Computed values

[DFT (r2SCAN)] BaZnO2 (barium zinc oxide) in No. 63, (1 3 0) surface plane, terminated by Zn over Ba: E − E_VBM of occupied surface states = 0.20 eV, energy of the lowest unoccupied surface state below the CBM = 0.22 eV, mean of the two principal surface stresses (tension positive) = 0.9 N/m